Computed values

SrMg3P4O14 (#14)
functional: r²SCAN
electrons per atom (filled shells, P 3p): 1.1
band centre from the valence band top (filled shells, P 3p): -5.14 eV
electrons per atom (filled shells, O 2p): 5.1
band centre from the valence band top (filled shells, O 2p): -2.75 eV

Bi5SnPt3 (#10)
functional: r2SCAN+rVV10
electrons per atom (filled shells, Pt 5d): 9.0
band centre from the Fermi level (filled shells, Pt 5d): -3.73 eV
electrons per atom (filled shells, Sn 5s): 1.6
band centre from the Fermi level (filled shells, Sn 5s): -7.26 eV
electrons per atom (filled shells, Sn 5p): 2.5
band centre from the Fermi level (filled shells, Sn 5p): -3.06 eV

Ga2IrY2 (#12)
functional: r²SCAN
electrons per atom (filled shells, Y 4d): 1.9
band centre from the Fermi level (filled shells, Y 4d): -2.07 eV
electrons per atom (filled shells, Ir 5d): 8.0
band centre from the Fermi level (filled shells, Ir 5d): -2.57 eV
electrons per atom (filled shells, Ga 4s): 1.1
band centre from the Fermi level (filled shells, Ga 4s): -6.57 eV

Cu3Sc2Ca (#123)
functional: r²SCAN
electrons per atom (filled shells, Sc 3d): 2.0
band centre from the Fermi level (filled shells, Sc 3d): -1.86 eV
electrons per atom (filled shells, Cu 3d): 9.7
band centre from the Fermi level (filled shells, Cu 3d): -3.24 eV

Ir4FeLa2Ge3 (#115)
functional: r²SCAN
electrons per atom (filled shells, La 5d): 2.2
band centre from the Fermi level (filled shells, La 5d): -2.85 eV
electrons per atom (filled shells, La 4f): 0.2
band centre from the Fermi level (filled shells, La 4f): -2.16 eV
electrons per atom (filled shells, Fe 3d): 6.5
band centre from the Fermi level (filled shells, Fe 3d): -3.43 eV

Ta9NbO25 (I-4)
functional: r²SCAN
electrons per atom (filled shells, Ta 5d): 2.3
band centre from the valence band top (filled shells, Ta 5d): -3.73 eV
electrons per atom (filled shells, Nb 4d): 2.6
band centre from the valence band top (filled shells, Nb 4d): -3.33 eV
electrons per atom (filled shells, O 2p): 4.9
band centre from the valence band top (filled shells, O 2p): -2.41 eV

Fe2Ti4Si5 (#72)
functional: r²SCAN
electrons per atom (filled shells, Ti 3d): 3.1
band centre from the Fermi level (filled shells, Ti 3d): -1.97 eV
electrons per atom (filled shells, Fe 3d): 6.8
band centre from the Fermi level (filled shells, Fe 3d): -2.94 eV
electrons per atom (filled shells, Si 3p): 3.0
band centre from the Fermi level (filled shells, Si 3p): -3.86 eV

FeBaF6 (#166)
functional: r2SCAN+U
electrons per atom (filled shells, Ba 5p): 6.0
band centre from the Fermi level (filled shells, Ba 5p): -9.50 eV
electrons per atom (filled shells, Fe 3d): 5.4
band centre from the Fermi level (filled shells, Fe 3d): -6.00 eV
electrons per atom (filled shells, F 2p): 5.6
band centre from the Fermi level (filled shells, F 2p): -2.77 eV

SnRuHf (#189)
functional: r²SCAN
electrons per atom (filled shells, Hf 5d): 3.0
band centre from the Fermi level (filled shells, Hf 5d): -2.50 eV
electrons per atom (filled shells, Ru 4d): 7.5
band centre from the Fermi level (filled shells, Ru 4d): -2.33 eV
electrons per atom (filled shells, Sn 5s): 1.2
band centre from the Fermi level (filled shells, Sn 5s): -8.44 eV

Mo4Bi2SrO16 (#15)
functional: r²SCAN
electrons per atom (filled shells, O 2p): 4.8
band centre from the valence band top (filled shells, O 2p): -2.45 eV

Cs3Cr2I9 (P63/mmc)
functional: r2SCAN+U+rVV10
electrons per atom (filled shells, Cs 5p): 6.0
band centre from the valence band top (filled shells, Cs 5p): -7.55 eV
electrons per atom (filled shells, Cr 3d): 4.7
band centre from the valence band top (filled shells, Cr 3d): -2.39 eV
electrons per atom (filled shells, I 5p): 5.4
band centre from the valence band top (filled shells, I 5p): -1.67 eV

In2PbO5 (#63)
functional: r²SCAN
electrons per atom (filled shells, Pb 6s): 0.9
band centre from the valence band top (filled shells, Pb 6s): -6.85 eV
electrons per atom (filled shells, Pb 6p): 0.9
band centre from the valence band top (filled shells, Pb 6p): -3.11 eV
electrons per atom (filled shells, In 5s): 0.5
band centre from the valence band top (filled shells, In 5s): -4.55 eV